PBEsol gives BST 50/50 (BaSrTi<sub>2</sub>O<sub>6</sub>) in P4/mmm a lattice constant a of 3.930 angstrom, a cell parameter along the c axis of 7.856 angstrom, a mass density of 5.701 g/cm^3 and an avg. NN distance r<sub>NN</sub> of 2.115 angstrom.
MEAM (force field) gives TiAl2 in Cmmm (+2.25% uniaxial strain along [001]) (remark: without LO-TO splitting) a highest-frequency Γ mode without LO–TO splitting of 367 1/cm.
MACE-MPA-0 (machine-learned potential) gives Co<sub>2</sub>PtRh in P3m1 a volume per atom of 13 A^3/atom.
PBEsol predicts that AuMg<sub>3</sub> in P6<sub>3</sub>/mmc (+1.6% biaxial strain in the (0001) plane, other dimensions held) has a density of electronic states g(E) within roughly 0.2 eV on either side of the Fermi level of 0.316 states/eV per atom, a strain-induced change in total energy of 4.701 meV/atom and an average in-plane stress (tensile positive) of 2.427 GPa.
PBE+D3(BJ) gives S in P3221 a harmonic mean of the directional hole effective masses of 0.812 m0.
r²SCAN gives FeB-type CuLa (remark: doubtful) a density of electronic states g(E) within roughly 0.2 eV on either side of the Fermi level of 0.595 states/eV per atom.
rVV10 predicts that Ge<sub>2</sub>Te<sub>5</sub>V<sub>2</sub> in P-3m1 has a mass density of 6.007 g/cm^3, an avg. NN distance r<sub>NN</sub> of 2.867 angstrom, a lattice constant a of 4.124 angstrom, a cell parameter along the c axis of 16.61 angstrom and an average of the 6 shortest interatomic distances from the V site of 2.840 angstrom.
r²SCAN predicts that Mn2S3O8 in C2/c has a largest atomic spin magnetic moment of 4.580 Bohr magnetons.
vdW-DF-C09 predicts that AgAu<sub>2</sub>CoSn<sub>4</sub> in P2/m (+1% uniaxial strain along [010]) has a density of electronic states g(E) within roughly 0.2 eV on either side of the Fermi level of 0.580 states/eV per atom and a largest atomic spin magnetic moment of 0.000 Bohr magnetons.
PET-OMat-S (machine-learned potential) gives Pb3SSe2 in I4/mmm a ΔH<sub>f</sub> of -0.6 eV/atom.
HSE06@PBE gives a 2D slab of Bi<sub>2</sub>GeTe<sub>4</sub> (+0.5% uniaxial strain in its plane, at right angles to a shortest lattice vector) (remark: doubtful) an ionization energy of 4.9 eV.
PBEsol gives Au7Zn in P2/m (+1.5% uniaxial strain along [010], other dimensions held) a density of electronic states g(E) within roughly 0.2 eV on either side of the Fermi level of 0.297 states/eV per atom, a strain-induced change in total energy of 2.416 meV/atom and a longitudinal stress in uniaxial tension (+) or compression (−) of 2.888 GPa.